pyrochlore Hg2Ni2OF6
functional: r²SCAN+U+rVV10
computed minimum direct band gap: 1.06 eV

Rb2WO4 in C2/m
functional: r²SCAN+rVV10
computed minimum direct band gap: 5.39 eV